| Crystal | Symmetry | Case | Functional | Remark | Result |
|---|---|---|---|---|---|
| Ga2Al4As6H | P1 | - | r2SCAN+rVV10 | - | ΔH_f -0.4 eV/atom |
| mullite-type Bi2Al4O9 | - | - | r2SCAN | - | ΔH_f -2.7 eV/atom |
| Nb2MoCN2(10-10) surface | P-6m2, no. 187 | - | r2SCAN | - | surface energy per unit area 2.6 J m-2 |
| PrAcAl2O6 | Fm-3m, no. 225 | - | r2SCAN | 4f moments left out | net magnetic moment μ 0.0 μ_B/atom |
| ZrMnAl | Imma | (121) surface | r2SCAN | - | vacuum work function 4.1 eV |
| Sc2Rh3Ga9(001) surface | C2/c, no. 15 | - | r2SCAN | - | surface energy per unit area 1.4 J m-2 |
| BaAu2SnSe4(010) surface | I222, no. 23 | - | r2SCAN | - | ionisation energy 5.9 eV |
| K2Sr2Mg5Ti2Sb6TeO30 | R3, no. 146 | - | r2SCAN+rVV10 | - | ΔH_f -2.3 eV/atom |
| Mg2Ta2Mo3N8(134) surface | Cmc21, no. 36 | - | PBEsol | may be polar | surface energy per unit area 2.6 J m-2 |
| Cu2ZnSnTe3Se | Cm | - | r2SCAN+rVV10 | - | net magnetic moment μ 0.0 μ_B/atom |
| AlNb3(PO4)6 | R3, no. 146 | - | r2SCAN | - | calculated smallest direct gap 3.43 eV |
| SrCaTiGeO6 | R3, no. 146 | - | r2SCAN | - | mean atomic volume 11 Å3/atom |
| germanium monoarsenide | C2/c, no. 15 | - | r2SCAN | - | net magnetic moment μ 0.0 μ_B/atom |
| Li8Cu6Te7 | R3, no. 146 | - | r2SCAN+rVV10 | - | mean atomic volume 19 Å3/atom |
| SrPdIn2 | Cmcm, no. 63 | - | r2SCAN | - | net magnetic moment μ 0.0 μ_B/atom |
| CuNiZrTe2 | P3m1, no. 156 | - | r2SCAN+rVV10 | - | K_0 82 GPa |